First-principles data

[TM] WTi2Si2C5 (space group R3m): density of electronic states g(E) within roughly 0.2 eV on either side of the Fermi level = 0.330 states/eV per atom
[GGA-PBEsol] TiPt7 (space group I4/mmm, no. 139): density of electronic states g(E) within roughly 0.2 eV on either side of the Fermi level = 0.923 states/eV per atom
[GGA-PBEsol] Pt2PbGe2 (space group P63/mmc): density of electronic states g(E) within roughly 0.2 eV on either side of the Fermi level = 0.372 states/eV per atom, G_VRH = 34.70 GPa, E_VRH = 94.97 GPa, elastic tensor component C11 = 159.6 GPa, elastic tensor component C12 = 110.4 GPa, elastic tensor component C13 = 87.91 GPa
[LDA (VWN)] ZrFe2In (space group P4/mmm): density of electronic states g(E) within roughly 0.2 eV on either side of the Fermi level = 1.145 states/eV per atom, mean Fermi speed = 1.693 10⁵ m/s, spin polarization around the Fermi energy = -75.36 %, maximum local spin moment = 0.579 Bohr magnetons
[GGA-PBEsol] Ti3In5 (space group Cmmm, no. 65): density of electronic states g(E) within roughly 0.2 eV on either side of the Fermi level = 0.653 states/eV per atom, G_VRH = 51.63 GPa, E_VRH = 131.2 GPa, Poisson's ratio (Voigt–Reuss–Hill average) = 0.271, vL (polycrystal) = 4.627 km s⁻¹, transverse acoustic velocity vT in polycrystalline form = 2.593 km s⁻¹
[GGA-PBEsol] LiCuAg3Zn4 (space group Imm2, no. 44): density of electronic states g(E) within roughly 0.2 eV on either side of the Fermi level = 0.268 states/eV per atom
[GGA-PBEsol] IrPtNi2Al4 (space group I4mm, no. 107), under uniaxial strain of +3% in the [110] direction, other dimensions fixed: density of electronic states g(E) within roughly 0.2 eV on either side of the Fermi level = 0.469 states/eV per atom, strain energy Es = 7.719 meV per atom, uniaxial tensile stress (negative in compression) = 6.071 GPa
[r²SCAN] Sc2FeCo3 (space group R-3m, no. 166), under biaxial strain of +1.6% in the (0001) plane: density of electronic states g(E) within roughly 0.2 eV on either side of the Fermi level = 0.646 states/eV per atom, spin polarization around the Fermi energy = -47.23 %, maximum local spin moment = 2.655 Bohr magnetons